Computed values

With r2SCAN, we obtain for monoclinic P21/c Hf0.5Zr0.5O2 with 6.25% Y substitution on the cation sublattice and, on the O sublattice, 1.56% charge-compensating plus 1.56% uncompensated vacancies (zero external stress, random alloy modelled by one Hf15Zr15Y2O62 SQS) (remark: not checked against measurements) an energy relative to the polar Pca21 phase of -37.6 meV per formula unit.
Calculations on an N atom (bonded to 3 Si at 1.65 to 1.71 Å; 4.5 Å into the amorphous Si3N4 from the interface) in a stack of a-Al2O3 on a-Si3N4 with PBEsol ΔSCF on HSE06 geometries (remark: atoms' shifts narrowly missed their lab check; one small model of the interface) yield a core-level N 1s binding-energy shift (relative to the mean line inside the amorphous Si3N4) of -0.69 eV, an initial-state part of the N 1s shift (relative to the mean line inside the amorphous Si3N4) of -0.81 eV and a final-state (screening) part of the N 1s shift (relative to the mean line inside the amorphous Si3N4) of 0.12 eV.
With LAK on r2SCAN geometries, we obtain for Si3Ge in the P-4m2 structure with 3.12% substitution of Ge by Sb (3.8×10²⁰ cm⁻³) (atomically ordered alloy, neutral dopants on a regular lattice, r2SCAN cell of the dopant-free crystal, SOC off) (remark: the same calculation in HSE06 missed its lab check) an optical effective mass (undoped host with as many electrons in rigid bands) of 0.440 m_e and a unscreened plasma energy (undoped host with as many electrons in rigid bands) of 1.09 eV.
With rev-vdW-DF2, we obtain for Rh(CH2CHCH2)* → Rh* + CH2CHCH2* on Rh(111) with 11.9 preadsorbed O atoms per nm² (1.01 nm² of surface per periodic cell) (remark: the barrier may be too high, as the path starts above the reactants' lowest state; the layer rearranges into a higher form than its reference, and a lower one may exist) a Rh-C distance in the transition state (breaking bond) of 3.60 Å, a magnitude of the transition state's imaginary frequency (rigid slab) of 43 cm-1, a net Bader charge on the adsorbate in the transition state of 0.84 e and a zero-point correction to the forward barrier of -0.02 eV.
With HSE06, we obtain for the Zr self-interstitial (Zr_i) in monoclinic zirconia (space group P21/c) (charge +1, spin 1/2, about C1 symmetry, nucleus: Zr with 7 O at 2.05 to 2.28 Å, 5.32 Å from the atom with the most spin) (remark: hardly checked against measurements for such a metal; much of the isotropic part may be the PAW potential's error; the isotropic part is numerically unsure by about 3 MHz; the orbital term is left out, and may be large; the isotropic part lacks core polarization) an isotropic ⁹¹Zr hyperfine coupling a of -6.42 MHz.
Calculations on an O atom (bonded to 4 Ga; 2.74 Å from the defect) at an O vacancy holding two H (charge +2; as one H on metal and a hydroxyl; the missing O was bonded to 3 Ga; nearest metals Ga at 1.8 Å, Ga at 1.9 Å, Ga at 2.2 Å, Ga at 2.8 Å and Ga at 2.9 Å) in Ga2O3 in the amorphous state with r2SCAN (remark: such values missed their lab check; a learned potential made the glass) yield a quadrupole coupling C_Q of ¹⁷O of 3.63 MHz and a field-gradient asymmetry η of 0.15.
Calculations on a C atom (in C8H10O2Ru; bonded to O and Ru; C-O 1.20 Å, C-Ru 1.84 Å) of the adsorbed product of the step Ru(dmbd)(CO)3 → Ru(dmbd)(CO)2* + CO* (dmbd = 2,3-dimethylbutadiene) on bare TiN(100) (coverage 0.86 per nm²) with PBEsol ΔSCF on r2SCAN+rVV10 geometries (remark: its lab check passed, but had no case like this; the product may have lower forms) yield a core-level C 1s binding energy (from the Fermi level, calibrated to one measured line) of 285.77 eV.
Calculations on an O atom (bonded to 1 In, 1 Ga and 2 Zn at 1.86 to 2.25 Å) in InGaZnO4 in the amorphous state (quenched structure 1, no defects) with LAK on r2SCAN geometries (remark: such values missed their lab check; a learned potential made the glass) yield a quadrupole coupling C_Q of ¹⁷O of 2.54 MHz.
Calculations on the first intermediate in the aqueous cleavage of the Si-N bond of Si(OSiH3)2(NH2)-NHSiH3 (a cluster model of silicon oxynitride) by HF with H3O⁺ (3 further explicit waters, etchant at 1 mol/L, its parts already together, associative path; at this point: adduct) with ωB97M-V/SMD//B3LYP-D4 yield a Si-N Wiberg bond order (bond to the leaving group) of 0.74, an intrinsic atomic orbital charge on the central Si of 1.84 e, an intrinsic atomic orbital charge on the leaving N of -1.17 e and a Si-F Wiberg bond order (new bond) of 0.45.
Calculations on zinc blende GaN with Zn on 25% of the cation sites and Nb on 12.5% of the cation sites (stress-free, one quasi-random Ga30Zn12Nb6N48 cell) with PBEsol (remark: the same calculation in HSE06 missed its lab check) yield a computed band gap (counting any defect levels) of 0.92 eV.
With optB88-vdW//rev-vdW-DF2, we obtain for CCHC(O)CCHC adsorbed on Mo(110) (remark: the same calculation in rev-vdW-DF2 missed its lab check) a formation energy (against CH4(g), H2O(g) and H2(g)) of 5.28 eV.
With r2SCAN on r2SCAN+rVV10 geometries, we obtain for a Si atom (in SiH2; bonded to 2 H, and to Co and 2 Si of the surface) of reacted SiH2I2 (split into SiH2 (on Co and Si) and 2 × I (on Co and Si)) on bare CoSi2(111) slab whose topmost trilayer is Si–Co–Si (surface concentration Γ = 0.91 nm⁻²) (remark: other products may be lower) a Bader charge of Si (ground state) of 1.46 e, a Bader charge of Si (with the core hole, counting its charge) of 0.39 e and an adsorbate's gain of Bader electrons with the core hole (which overstates the charge transfer) of 1.43.
Calculations on an O atom (bonded to 3 In; 2.75 Å from the defect) at an O vacancy holding one H (charge -1; as H on metal; the missing O was bonded to 3 In; nearest metals In at 1.4 Å, In at 1.9 Å, In at 2.3 Å, In at 3.1 Å and In at 3.8 Å) in In2O3 in the amorphous state with HSE06 on r2SCAN geometries (remark: such values missed their lab check; a learned potential made the glass; metals trap two of the electrons, and in HSE06 such forms are almost never as stable as charge +1) yield a quadrupole coupling C_Q of ¹⁷O of 4.47 MHz.
Calculations on one Ne atom in Al2O3 in the amorphous state (TS geometry, diffusion bottleneck of a single cell, ring with 5 Al and 5 O, center 1.82 Å from the nearest atom of the guest-free host, shortest contact d(Ne–Al) = 2.01 Å) with r2SCAN+rVV10 (remark: a learned potential made the glass) yield a harmonic wavenumber of the guest with the glass held still (highest mode) of 480 cm-1 and a harmonic wavenumber of the guest with the glass held still (2nd highest mode) of 320 cm-1.
Calculations on the ligand substitution [Ni(H2O)6]²⁺ + C4H4NO2⁻ ⇄ [Ni(C4H4NO2)(H2O)5]⁺ + H2O in aqueous medium (ligand, in any protonation state: succinimidate) with ωB97M-V/SMD//B3LYP-D4 with 12 explicit outer waters (remark: this method missed its lab check; the method's mean absolute error on like measurements is 1.8 log units; a structure keeps a stray imaginary mode) yield a log10 of the binding constant at 25 °C of 6.9 and a standard Gibbs energy of reaction at 25 °C of -39.6 kJ/mol.
With rev-vdW-DF2//r2SCAN+rVV10, we obtain for a neutral P atom on As's site in (111)A-oriented GaAs with a clean 2×2 surface (cell cross-section 1.66 nm² parallel to the surface) (remark: r2SCAN+rVV10 missed its lab check) a segregation energy from the sixth atomic layer to the second atomic layer (a fourfold site) (negative if favourable) of 0.12 eV, a segregation energy from the sixth atomic layer to the second atomic layer (a threefold site) (negative if favourable) of 0.24 eV and a segregation energy from the sixth atomic layer to the fourth atomic layer (negative if favourable) of 0.04 eV.